BaYAgSe3 (barium yttrium silver selenide) [Cmcm, orthorhombic] by HSE -> formation energy -1.8 eV/atom
Zn5Cu3 intermetallic [P4/mmm, tetragonal] by HSE -> density of states within about 0.2 eV of the Fermi level 0.184 states/eV per atom
Zn2BN2Cl [C2/c] by optB88-vdW -> volume 14 Å³/atom
In2Ga2N3Sb [R3m, rhombohedral] by GGA-PBEsol -> bulk modulus 95 GPa
LaHS2 [P21/m, monoclinic] by HISS -> volume 22 Å³/atom
ordered Ge0.375Si0.625 [R3m, rhombohedral], +1.6% strain applied along the [0001] axis by DFT-LDA -> volume 21 Å³/atom
RbCu2AgTeSe [Cm, monoclinic] by DFT-LDA -> volume 28 Å³/atom
RuCuAl6 intermetallic [Fm-3m, cubic] by r²SCAN (remark: without LO-TO splitting) -> highest zone-center phonon frequency 400 cm-1
ZrTi2Se6 (zirconium titanium selenide) [R-3, rhombohedral], (0001) biaxial strain, ε = +1.5% by HSE06+D3(BJ) -> energy relative to the unstrained cell 4.458 meV/atom, mean in-plane stress, positive in tension 2.218 GPa
Na3AgI3Br [Pm-3m, cubic] by HSE -> lowest optical phonon at the zone centre (negative if imaginary) 15.37 cm⁻¹
NaHgBiBr3Cl3 [P1, triclinic] by GGA-PBEsol -> formation energy -1.0 eV/atom
Cu (copper), shear strain of +3.6% between the [001] and [110] directions by r²SCAN -> phonon-limited resistivity at 300 K 2 μΩ cm; vs lab value: unstrained Cu (Fm-3m): resistivity 1.75 μΩ cm (cold-worked)
SrCa2PbTe2Se2 [P2/m, monoclinic] by HSE -> calculated band gap 2.8 eV
SrBaO2 [I41/amd] by DD-r²SCANH -> calculated band gap 4.7 eV
Mo2PtNi [Pmmm] by r²SCAN (remark: without LO-TO splitting) -> highest zone-center phonon frequency 261 cm-1
Lu3HfPd4 intermetallic [Cm, monoclinic] by r²SCAN -> density 11.64 g/cm³, mean distance to the nearest neighbour 2.771 Å, lattice constant a 7.046 Å, lattice constant b 9.007 Å, lattice constant c 5.375 Å, β of the conventional cell 109.2 °